## Eu2CuAuBi2 (P3m1, #156)
r2SCAN+rVV10 results
theoretical E_gap: 0.00 eV

## K2UI2Br4 (C2/m)
HSE06 results
theoretical E_gap: 2.82 eV